DFT results

With N12, we obtain for MgHf2Ni4Al intermetallic (space group P-3m1) (remark: doubtful: it includes the strain energy of another functional's geometry) a formation energy of -0.46 eV per atom.

Calculations on an ultrathin sheet of Ta2W3S8Se2 (space group Cm) (1-layer-thick film) with r2SCAN+D3(BJ) yield a formation energy of -0.95 eV per atom.

With MACE-MPA-0 (machine-learned potential), we obtain for a C-for-Ge substitution (C(Ge)) (site 2 of 6) in ordered Sn0.3Ge0.6Si0.1 (space group Cm) (substituted fraction x = 1/18) a ΔE_sub of 2.17 eV.

With DFT (r2SCAN), we obtain for YbCu4Al8 intermetallic (space group Immm) (remark: doubtful) an average DOS within approximately ±0.4 eV of the Fermi level of 0.496 states/eV per atom.

With DFT (PBEsol), we obtain for the (10-10) surface of MgY2Rh3 intermetallic (space group P-3m1) (8.1 Å slab) an average DOS within approximately ±0.2 eV of the Fermi level of 0.469 states/eV per atom.

Calculations on a neutral Ru antisite on the Ti site (Ru(Ti)) in TiRuIrSn intermetallic (space group I-4m2) (32-atom host supercell, chemical potentials taken from the elemental phases) with AM05 (remark: doubtful: it includes the strain energy of another functional's geometry) yield a formation energy E_f of 2.67 eV.

Calculations on the (0 1 0) surface of zinc hafnium oxide Zn2HfO4 (space group Pbam) (4.8 Å slab) with r2SCAN+rVV10 (remark: doubtful: it includes the strain energy of another functional's geometry) yield a surface energy per unit area of 0.74 J/m^2.

Calculations on VNi5 intermetallic (space group Cmmm) with MEAM (force field) (remark: doubtful: it relaxed to a cell whose proportions differ from the given one's by over 8%) yield an incompressibility of 196 GPa.

Calculations on the potassium sodium chromium hydride K2NaCrH6 (space group Fm-3m) with DFT (PBEsol) (remark: without LO-TO splitting) yield a highest optical phonon frequency at Γ of 1577 1/cm.

Calculations on the (1 0 1) surface of CaPd2Au4 intermetallic (space group I4/mmm) (12.7 Å slab) with HSE12s yield a calculated band gap E_g of 0.00 eV.

With hybrid DFT (HSE06), we obtain for a Zn-for-Si substitution (Zn(Si)) in B20 TcSi (substituted fraction x = 1/16) an average DOS within approximately ±0.4 eV of the Fermi level of 0.471 states/eV per atom.

With DFT (r2SCAN), we obtain for Ca2ZnNSb (space group P21/m) a volume per atom of 21.9 Å^3/atom.

Calculations on the (1 1 0) surface of ZrRuIn intermetallic (space group Cmcm) (8.1 Å slab) with DFT (r2SCAN) yield a vacuum work function of 3.32 eV.

With AM05, we obtain for Sn substituting for Zn (5-fold site) in Sr2PdZn3Ga4 (space group C222) (1 in 9) an average DOS within approximately ±0.4 eV of the Fermi level of 0.426 states/eV per atom.

With DFT (PBEsol), we obtain for the (11-20) surface of IrCo2AgAl4 (space group R-3m) (10.4 Å film) a vacuum work function of 4.88 eV.

Calculations on the lanthanum manganese rhodium boride La2Mn4RhB4 (space group Fmmm) with DFT (r2SCAN) yield a total magnetic moment per atom of 0.66 μ_B/atom.

Calculations on a Sb-for-As substitution (Sb(As)) (site 1 of 3) in Al6PAs5 (space group C222) (substituted fraction x = 1/10) with hybrid DFT (HSE06) yield a calculated widest band gap in the vicinity of the Fermi level of 1.864 eV and a calculated HOMO-LUMO gap of 1.864 eV.

Calculations on Pd13Tl9 (space group P-3m1) with DFT (LDA) yield an average DOS within approximately ±0.4 eV of the Fermi level of 0.378 states/eV per atom.

Calculations on a (11-20) film of SrHgO2 (about 12 Å thick, with Cd for the outermost Hg) with optB88-vdW yield a valence band maximum below the vacuum level of 4.31 eV.

With DFT (PBEsol), we obtain for the (1 0 0) surface of LaAu2Ag2 intermetallic (space group I4/mmm) (4.0 Å slab) a surface energy per unit area of 1.14 J/m^2.

With SG4, we obtain for Y9Cu2Pd22Au3 intermetallic (space group P1) (distant dopant pair) (remark: doubtful: it includes the strain energy of another functional's geometry) an E(pair) − E(isolated defects) of 0.034 eV.

With hybrid DFT (HSE06), we obtain for the (0 1 0) surface of beryllium zinc selenide Be2ZnSe3 (space group Cc) (16.9 Å slab) a surface energy per unit area of 0.45 J/m^2.

Calculations on a Cd-for-Ga substitution (Cd(Ga)) (site 3 of 6) in ordered In0.25Ga0.75N (space group P3m1) (substituted fraction x = 1/18) with DFT (r2SCAN) yield a ΔE_sub of 3.52 eV.

With DFT (r2SCAN), we obtain for the (11-20) surface of CsLi2BiBr6 (space group R-3) (10.4 Å film) a surface energy per unit area of 0.17 J/m^2.

With DFT (r2SCAN), we obtain for the scandium gallium aluminum phosphide ScGaAlP3 (space group C222) a formation energy of -0.73 eV per atom.

With DFT (r2SCAN), we obtain for the yttrium chromium manganese oxide Y2CrMnO6 (space group P21/c) (remark: not the ground state) a cell length a of 5.297 angstrom, a b-axis lattice constant of 5.670 angstrom and a lattice constant c of 9.034 angstrom.

Calculations on Bi substituting for Sn in CrSnO2 (space group P63/mmc) (1 in 8) with DFT (r2SCAN) yield a ΔE_sub of 0.71 eV.

With SCAN+rVV10, we obtain for neutral interstitial O (O(i)) in ordered Cd0.5Zn0.5O (space group I-42d) (32-atom host supercell, chemical potentials taken from the elemental phases) (remark: doubtful: it includes the strain energy of another functional's geometry) a formation energy E_f of 1.40 eV.

Calculations on the iron niobium telluride FeNb2Te6 (space group C2/m) with rVV10 yield a formation energy of -0.21 eV per atom.

With DFT (r2SCAN), we obtain for a neutral In vacancy (site 1 of 7) in In7NAs6 (space group R3m) (42-atom cell) (remark: doubtful: two programs disagree under PBEsol) a largest single-site spin moment (m_max) of 0.967 μ_B.

With GAM, we obtain for the silver titanium telluride Ag4TiTe4 (space group I-42m) a volume per atom of 33.1 Å^3/atom.

Calculations on YScN2 (space group C2) with CAM-B3LYP yield a calculated widest band gap in the vicinity of the Fermi level of 3.808 eV and a calculated HOMO-LUMO gap of 3.808 eV.